Formula & Space group & Case & Functional & Electron work function [eV] \\
\hline
Sc3InN4 & C2/m & (010) surface, 4.8 Å film & GGA-PBEsol & 3.81 \\